Calculated properties

## [Mn(C$_{2}$HO$_{4}$)(H$_{2}$O)$_{4}$]⁺ dissolved in water, octahedral, sextet, ligand bound by 2 carboxyl O, protonated at carboxyl O; ligand, in any protonation state: oxalate
ωB97M-V/SMD//B3LYP-D4 with no outer waters results
smallest Mn–O_carboxyl WBI: 0.12
highest Mn–O(carboxyl) Wiberg bond order: 0.18
lowest Wiberg index between manganese and an aqua ligand: 0.15
maximum Mn–OH₂ Wiberg bond index: 0.16